[ωB97M-V//ωB97X-D3(BJ)] gas-phase oxidative addition NbCp(CO)3 + Si2H6 → Nb(SiH3)2Cp(CO)3: Eckart transmission coefficient for the highest-energy transition state at 100 °C = 1, Eckart transmission coefficient for the highest-energy transition state at 200 °C = 1, Eckart transmission coefficient for the highest-energy transition state at 300 °C = 1, Eckart transmission coefficient for the highest-energy transition state at 400 °C = 1
[ωB97M-V//ωB97X-D3(BJ)] gas-phase abstraction Ru(PhEt)(chd) + CH3 → Ru(cyclo[C(CH2CH2)CHCHCHCHCH])(chd) + CH4, PhEt: ethylbenzene, chd: 1,3-cyclohexadiene: Eckart transmission coefficient for the highest-energy transition state at 100 °C = 13, Eckart transmission coefficient for the highest-energy transition state at 200 °C = 4.3, Eckart transmission coefficient for the highest-energy transition state at 300 °C = 2.6, Eckart transmission coefficient for the highest-energy transition state at 400 °C = 2